First-principles data

Formula  Symmetry  Case  Method  Remark  Result
monoclinic Ga2O3  -  Fe–Si complex (Fe_Ga–Si_Ga), charge +1, spin 5/2, on the Ga site with 4 O at a mean 1.84 Å and the Ga site with 6 O at a mean 2.00 Å, about Cs symmetry, nucleus: Ga with 4 O at 1.83 to 1.87 Å, 3.34 Å from the atom with the most spin, mean of 2 alike  PBEsol on HSE06 geometries  -  quadrupole coupling eQVzz/h of ⁶⁹Ga 15.1 MHz; net spin on the atom (in its Voronoi cell) 0.008 electrons
wurtzite GaN  P63mc  Cd on Ga's site next to Fe on Ga's site, charge -1, spin 5/2, about Cs symmetry, nucleus: Ga with 4 N at 1.90 to 1.96 Å, 3.2 Å from the atom with the most spin, mean of 2 alike  DFT-HSE06  -  quadrupole coupling eQVzz/h of ⁶⁹Ga -10.8 MHz; field-gradient asymmetry η 0.38; net spin on the atom (in its Voronoi cell) 0.014 electrons; net s spin on the atom (in its PAW sphere) 0.003 electrons; net p spin on the atom (in its PAW sphere) 0.008 electrons; net d spin on the atom (in its PAW sphere) 0.005 electrons
bixbyite In2O3  Ia-3, no. 206  Ga–Mg complex (Ga_In–Mg_In), charge 0, spin 1/2, on the In site with 6 O at a mean 2.18 Å and the In site with 6 O at a mean 2.19 Å, about C1 symmetry, nucleus: Ga with 6 O at 2.00 to 2.15 Å, part of the defect, 2.15 Å from the atom with the most spin  PBEsol on HSE06 geometries  a lower, rearranged state exists  quadrupole coupling eQVzz/h of ⁶⁹Ga 12.7 MHz; net spin on the atom (in its Voronoi cell) -0.006 electrons
aluminum nitride AlN  -  Ga–Zn complex (Ga_Al–Zn_Al), charge +1, spin 1, about Cs symmetry, nucleus: Ga with 4 N at 1.92 to 1.98 Å, part of the defect, 4.93 Å from the atom with the most spin  DFT-HSE06  -  quadrupole coupling eQVzz/h of ⁶⁹Ga 20.6 MHz; field-gradient asymmetry η 0.00; net spin on the atom (in its Voronoi cell) -0.002 electrons; net s spin on the atom (in its PAW sphere) -0.005 electrons; net p spin on the atom (in its PAW sphere) -0.004 electrons; net d spin on the atom (in its PAW sphere) 0.009 electrons